r²SCAN predicts that AlZnCu2Sr [Imm2] has a width of hyperbolic range of 0.00 eV and a mean interband ε2 from 800 to 2500 nm of 35.
r2SCAN+U predicts that NbCoLaBaO6 [P1] has a gap slope with pressure of -22.3 meV/GPa, a calculated gap slope with log volume of 3.27 eV, a calculated least direct gap slope with log volume of 3.11 eV, a log moment slope with log volume of 0.00 and a hydrostatic bulk modulus of 146 GPa.
r2SCAN + spin-orbit coupling gives HfGeS3 [Pnma] a r2SCAN gap with the coupling of 1.29 eV.
r²SCAN predicts that MnCuNaSe2S [Cmcm] has a site moments (Cu) of -0.14 μB, a site moments (Mn) of 3.67 μB, a site moments (Se) of -0.13 μB and a site moments (S) of -0.13 μB.
r²SCAN gives Sn5MgCa2 [Pbam] an absorption of a small sphere in water (400 to 700 nm) of 12 μm²/μm³ and an absorption of a small sphere in water (700 to 1350 nm) of 2.1 μm²/μm³.
r²SCAN predicts that Zn2Pd4HfMg [P4/mmm] has a resistivity times mean free path along worst axis of 22.7 ×10⁻¹⁶ Ω m².
r²SCAN gives Zn5Ir [Cmmm] a volume of 13.8 Å³ per atom.
r2SCAN+U predicts that TaTi2O6 [C2/m] has a volume of 10.7 Å³ per atom.